We ran r2SCAN+rVV10 on the (110) facet of tetragonal O4 Pb1 Zr1 in No. 109 (9.8 Å slab) and found that its ionization energy is 7.96 eV.
When a neutral N vacancy (site 5 of 8) in monoclinic Al5 In1 N8 Sc2 in No. 6 (32-atom cell, chemical potentials of the pure elements) is calculated with SevenNet-l3i5+D3(BJ) (machine-learned potential), the defect formation energy is 2.14 eV.
When an In substitutional on Hg (site 2 of 3) in rhombohedral Cd1 Hg3 Te4 in No. 160 (substitution level 1/12) is calculated with r2SCAN+D3(BJ) (remark: doubtful), the substitution energy is -0.12 eV.
We ran BEEF-vdW on a Ti substitutional on Zr (site 3 of 4) in tetragonal C2 Hf1 N3 Zr4 in No. 107 (substitution level 1/20) and found that its density of states within about 0.4 eV of the Fermi level is 0.276 states/eV per atom.
We ran HSE06 hybrid DFT on monoclinic As1 Mg1 Sb3 Sr4 Zn1 in No. 8 and found that its calculated band gap is 1.25 eV.
We ran HISS on monoclinic C1 Cr1 Na3 O7 Si1 in No. 11 and found that its mean electron mass is 2.25 m_e.
We ran SevenNet-0 (machine-learned potential) on the (10-10) facet of hexagonal Cr1 V5 in No. 194 (4.3 Å slab) and found that its surface energy is 2.79 J/m2.
We ran HSE06 hybrid DFT on a neutral Ta vacancy (site 3 of 4) in trigonal C6 Nb1 Ta4 Ti1 in No. 156 (simulation box of 48 atoms) and found that its density of states within about 0.4 eV of the Fermi level is 0.247 states/eV per atom.
When neutral antisite Cu on the Ru sublattice in tetragonal Cu3 Ru1 Zn4 in No. 123 (32-atom cell, chemical potentials of the pure elements) is calculated with HSE06 hybrid DFT (remark: doubtful: it includes the strain energy of another functional's geometry), the defect formation energy is 0.09 eV.
When the (110) facet of tetragonal Hf5 Rh4 Ru1 in No. 123 (4.6 Å slab) is calculated with DFT (PBEsol), the surface energy is 1.79 J/m2.
When a neutral Ti vacancy (site 1 of 2) in hexagonal Al1 Cu1 Ti6 in No. 187 (24-atom cell, chemical potentials of the pure elements) is calculated with r2SCAN meta-GGA, the defect formation energy is 2.04 eV.
When the (010) surface of RuCo2Ni2Al5 in Amm2 (8.0 Å film) is calculated with HSE06 hybrid DFT (remark: doubtful: it includes the strain energy of another functional's geometry), the surface energy is 2.06 J/m2.